Task: estimate the PBEsol with Hubbard-I f levels result for ZrSm3Sb5 (P6_3/mcm).
Answer: calculated Hubbard-I band gap, where it vanishes or is determined by a 4f level 0.0 eV

Task: estimate the PBEsol with Hubbard-I f levels result for Eu2O5C (Cmcm).
Answer: calculated Hubbard-I band gap, where it vanishes or is determined by a 4f level 3.3 eV